Calculated properties

[DFT-r2SCAN] cubic SmHO (No. 216) (remark: 4f moments left out): net magnetization = 0.00 μ_B/atom
[DFT-HSE06] tetragonal potassium peroxochromate (No. 121) (remark: the magnetic order is undecided): net magnetization = 0.08 μ_B/atom